DFT results

HgSi3C3 [Pm-3n] (temperature: 300) was studied in DFT-r2SCAN, where its lattice contribution to the thermal conductivity at 300 K, maximized over direction (Boltzmann equation, r2SCAN functional) equals 81.86 W m⁻¹ K⁻¹, its lattice contribution to the thermal conductivity at 300 K (directional average, single isotope per element, r2SCAN + BTE) equals 86.09 W m⁻¹ K⁻¹, its 4ph scattering rate Γ_4ph normalised by the total rate for heat-carrying modes at 300 K (BTE with r2SCAN force constants) equals 3.0 %, its MFP below which phonons contribute 50% of κ_lat at 300 K (r²SCAN, BTE) equals 748.8 nm, its a-axis lattice thermal conductivity at 300 K (r2SCAN, phonon BTE) equals 81.86 W m⁻¹ K⁻¹ and its component of the lattice thermal conductivity tensor along b at 300 K (DFT-r2SCAN, BTE) equals 81.86 W m⁻¹ K⁻¹.
ScSiTe3 [R-3] (temperature: 300) was studied in r2SCAN+rVV10, where its lattice contribution to the thermal conductivity at 300 K, maximized over direction (Boltzmann equation, r2SCAN functional) equals 6.73 W m⁻¹ K⁻¹, its lattice contribution to the thermal conductivity at 300 K (directional average, single isotope per element, r2SCAN + BTE) equals 5.00 W m⁻¹ K⁻¹, its 4ph scattering rate Γ_4ph normalised by the total rate for heat-carrying modes at 300 K (BTE with r2SCAN force constants) equals 6.0 %, its MFP below which phonons contribute 50% of κ_lat at 300 K (r²SCAN, BTE) equals 65.8 nm, its a-axis lattice thermal conductivity at 300 K (r2SCAN, phonon BTE) equals 6.73 W m⁻¹ K⁻¹ and its component of the lattice thermal conductivity tensor along b at 300 K (DFT-r2SCAN, BTE) equals 6.73 W m⁻¹ K⁻¹.